tetragonal titanium trialuminide [I4/mmm], tin diffusion via vacancies, Al-site substitutional–vacancy pair, vacancy also on the Al site by DFT (r2SCAN) (remark: not checked against measurements) → binding energy of the solute–vacancy pair (positive values mean binding) 0.30 eV
monoclinic zirconia [P21/c], substitutional chromium impurity at the zirconium site, M_tot = 1 μ_B at q = +1, M_tot = 2 μ_B at q = 0 by hybrid DFT (HSE06) (remark: such energies were too low in their lab check) → vertical optical emission energy, conduction band to defect, charge +1 before capture 3.08 eV